Q: What does r2SCAN+rVV10 give for initially unpassivated GaAs(110) with chlorine adsorbed to an areal density of 3.0 atoms/nm² (cell area 1.35 nm²) (remark: a rebuilt layer, which a real surface needn't reach; from a provisional projection)?
A: The average ICOHP of the Cl-Ga bonds for added Cl coordinated to 2 Ga is -3.82 eV and the avg. Cl-Ga bond order from ICOBI, added Cl on 2 Ga is 0.53.